Compound & Symmetry & Theory & Result \\
\hline
Gd2Co2Al & Immm & r2SCAN & mean Bader charge (Gd) 1.26 e; mean Bader charge (Co) -1.35 e; mean Bader charge (Al) 0.17 e \\
TlCuHfSeS2 & Cmcm & r2SCAN & mean Bader charge (Tl) 0.67 e; mean Bader charge (Cu) 0.40 e; mean Bader charge (Hf) 2.18 e; mean Bader charge (Se) -0.99 e; mean Bader charge (S) -1.13 e \\
NiPt$_{2}$Zn & Pmmm & r2SCAN & mean Bader charge (Ni) 0.45 e; mean Bader charge (Pt) -0.56 e; mean Bader charge (Zn) 0.67 e \\
Sc$_{2}$HfAl$_{9}$ & P4/mmm & r2SCAN & mean Bader charge (Sc) 1.25 e; mean Bader charge (Hf) 0.72 e; mean Bader charge (Al) -0.36 e \\
MnFe$_{6}$Co$_{5}$ & Cmmm & r2SCAN & mean Bader charge (Mn) 0.22 e; mean Bader charge (Fe) 0.19 e; mean Bader charge (Co) -0.27 e \\
KMn$_{4}$(PO$_{4}$)$_{3}$ & Pnma & r²SCAN+U & mean Bader charge (K) 0.89 e; mean Bader charge (Mn) 1.59 e; mean Bader charge (P) 3.87 e; mean Bader charge (O) -1.57 e \\
Ca4Rh & I41/amd & r2SCAN & mean Bader charge (Ca) 0.95 e; mean Bader charge (Rh) -3.38 e \\
Ba$_{3}$Nb$_{2}$O$_{2}$(PO$_{4}$)$_{4}$ & P-1 & r2SCAN & mean Bader charge (Ba) 1.71 e; mean Bader charge (Nb) 2.90 e; mean Bader charge (P) 3.88 e; mean Bader charge (O) -1.47 e \\
SrHf4(AsO4)6 & R-3 & r2SCAN & mean Bader charge (Sr) 1.73 e; mean Bader charge (Hf) 2.83 e; mean Bader charge (As) 2.93 e; mean Bader charge (O) -1.28 e \\
CsTi2Br7 & P21/m & r²SCAN+U+rVV10 & mean Bader charge (Cs) 0.87 e; mean Bader charge (Ti) 1.79 e; mean Bader charge (Br) -0.64 e \\
Mg3Rh4Ge & I4/mmm & r2SCAN & mean Bader charge (Mg) 1.59 e; mean Bader charge (Rh) -1.26 e; mean Bader charge (Ge) 0.25 e \\
CuP$_{2}$Se$_{6}$ & C2/c & r²SCAN+rVV10 & mean Bader charge (Cu) 0.46 e; mean Bader charge (P) 0.48 e; mean Bader charge (Se) -0.24 e \\
Nb$_{4}$CuSi & P4/mcc & r2SCAN & mean Bader charge (Nb) 0.60 e; mean Bader charge (Cu) -1.13 e; mean Bader charge (Si) -1.26 e \\
AuGe$_{2}$SiP$_{4}$ & Fmm2 & r2SCAN & mean Bader charge (Au) -0.19 e; mean Bader charge (Ge) 0.69 e; mean Bader charge (Si) 2.04 e; mean Bader charge (P) -0.81 e \\
CsInS$_{2}$ & C2/c & r²SCAN+rVV10 & mean Bader charge (Cs) 0.82 e; mean Bader charge (In) 1.31 e; mean Bader charge (S) -1.07 e \\
C13H10ClNO3S & P-1 & r²SCAN+rVV10 & mean Bader charge (C) 0.10 e; mean Bader charge (H) 0.13 e; mean Bader charge (O) -1.32 e; mean Bader charge (N) -1.43 e; mean Bader charge (S) 3.14 e; mean Bader charge (Cl) -0.24 e \\